DFT results

| compound | symmetry | case | theory | remark | result | experiment |
|---|---|---|---|---|---|---|
| lithium iron orthosilicate | #14 | - | r2SCAN+U | - | calculated bandgap 3.00 eV | - |
| Li$_2$Tc$_4$O$_9$ | #165 | - | DFT-r2SCAN | - | maximum local magnetic moment 1.51 μ_B; magnetisation μ$_{0M}$ 0.00 T; energy gain of the FM state over the most stable alternative spin configuration -192 meV per magnetic atom | - |
| SrSc3As3 | C2/m | - | DFT-r2SCAN | - | volume per atom 23.7 Å3/atom | - |
| Co12Ni10PtB6 | Fm-3m | - | DFT-r2SCAN | - | ΔE$_f$ -0.10 eV atom⁻¹ | - |
| CuNiO$_3$ | #44 | - | DFT-r2SCAN | the magnetic order is undecided | net magnetic moment μ 0.22 μB/atom | - |
| V$_3$Tc$_3$MnRu | #166 | - | DFT-r2SCAN | - | maximum local magnetic moment 3.23 μ_B; magnetisation μ$_{0M}$ 0.34 T; magnitude of the spin polarisation P at the Fermi energy 44 %; energy gain of the FM state over the most stable alternative spin configuration 149 meV per magnetic atom | - |
| ErVGe | #129 | - | DFT-r2SCAN | - | volume per atom 18.8 Å3/atom | - |
| CdAlSbSe | Pca21 | light: sun, lifetime: 1, gap: G0W0, bands: semilocal | AMSET (on r2SCAN's bands) | - | electron mobility in the cell 637.2 cm²/Vs; hole mobility in the cell 98.4 cm²/Vs | - |
| Ge$_2$Si | #74 | - | DFT-r2SCAN | - | volume per atom 21.8 Å3/atom | - |
| Tm$_3$ScS$_6$ | #22 | - | DFT-r2SCAN | 4f moments left out | net magnetic moment μ 0.00 μB/atom | - |
| Sc$_6$Si | #63 | - | DFT-r2SCAN | - | net magnetic moment μ 0.00 μB/atom | - |
| niobium(IV) oxide | #61 | - | DFT-r2SCAN | the magnetic order is undecided | maximum local magnetic moment 0.44 μ_B; magnetisation μ$_{0M}$ 0.00 T; magnitude of the spin polarisation P at the Fermi energy 0.00 %; energy gain of the FM state over the most stable alternative spin configuration -1.1 meV per magnetic atom | - |
| SnGeO | #40 | - | r2SCAN+rVV10 | - | volume per atom 18.9 Å3/atom | - |
| cadmium germanium diarsenide | #115 | - | DFT-r2SCAN | - | volume per atom 25.4 Å3/atom | - |
| Cu$_2$RuS$_3$ | #1 | - | r2SCAN+rVV10 | - | ΔE$_f$ -0.42 eV atom⁻¹ | - |
| KFeTe$_2$ | #122 | (110) facet | r2SCAN+rVV10 | - | ionization potential 4.46 eV | - |
| CaAlSbO4 | P21/c | - | DFT-r2SCAN | - | ΔE$_f$ -2.59 eV atom⁻¹ | - |
| BaAg$_4$ | #139 | - | DFT-r2SCAN | - | ρ 7.59 g cm⁻³; cohesive energy E$_c$ 2.86 eV atom⁻¹; N(E$_F$) 0.235 per eV per atom | - |
| InTa$_3$N$_6$ | #12 | - | DFT-r2SCAN | - | volume per atom 13.6 Å3/atom | - |
| Fe$_4$Co$_3$Ni | #123 | - | PBEsol+DMFT at 600 K with a fixed double counting | - | magnetic-ion contribution to the states at the poorer edge of the DMFT gap (0 if there is no gap or a wide band sets it) 0.00 %; site-averaged persistent magnetic moment μ_Fe in DMFT 2.40 μ_B | - |
| wurtzite mercury(II) selenide | #186 | - | r2SCAN with spin-orbit coupling | - | energy gap at the r²SCAN level with spin–orbit interaction 0.00 eV | - |
| Ru$_2$WO$_6$ | #113 | - | DFT-r2SCAN | the magnetic order is undecided | net magnetic moment μ 0.11 μB/atom | - |
| ordered CoAs$_{0.5}$P$_{0.5}$ | #11 | - | DFT-r2SCAN | - | ΔE$_f$ -0.34 eV atom⁻¹ | - |
| Fe$_2$Sn$_{13}$ | #2 | - | DFT-r2SCAN | - | ΔE$_f$ 0.20 eV atom⁻¹ | - |
| CsFeMoO$_5$ | #62 | (001) facet | DFT-r2SCAN | - | ionization potential 5.88 eV | - |
| MnAlSi | P4/nmm | - | DFT-r2SCAN | - | net magnetic moment μ 0.00 μB/atom | - |
| AgBiRuO4 | P-1 | - | r2SCAN+rVV10 | - | ρ 8.49 g cm⁻³; energy above the convex hull of competing phases 98 meV atom⁻¹; cohesive energy E$_c$ 4.39 eV atom⁻¹; N(E$_F$) 0.29 per eV per atom | - |
| NbV7Te8 | P-3m1 | - | r2SCAN+rVV10 | - | net magnetic moment μ 0.00 μB/atom | - |
| sodium ferrite | #146 | - | DFT-r2SCAN | - | ΔE$_f$ -1.72 eV atom⁻¹ | NaFeO2 (phase not stated): formation enthalpy = -706.1 kJ/mol (298.15 K) |
| FeIn2VO6 | Pca21 | - | r2SCAN+U | - | bulk modulus K 187 GPa | - |
| BeZnSnAs$_2$Po | #156 | - | r2SCAN+rVV10 | - | volume per atom 24.9 Å3/atom | - |
| Mo2SbO6 | P42/mnm | - | r2SCAN+U | - | ρ 6.40 g cm⁻³; energy above the convex hull of competing phases -7 meV atom⁻¹ | - |